* amorphous Ga-Zn oxide (Ga:Zn = 1:5), O atom (bonded to 1 Ga and 3 Zn at 1.87 to 2.08 Å), defect-free, quenched sample 6: HSE06 on r2SCAN geometries (remark: such values missed their lab check; a learned potential made the glass) ¹⁷O QCC (C_Q) -2.96 MHz